DFT results

r2SCAN meta-GGA predicts that Na2PbP4O12 [P4/nbm] has an average volume per atom of 12.9 Å³ per atom.
r2SCAN+rVV10, from the elastic constants predicts that W2KrTe4 [P-3m1] has a compressional wave speed in the polycrystal of 2.58 km/s, a S-wave velocity VS of the polycrystalline aggregate of 1.50 km/s and a ΘD (elastic) of 136 K.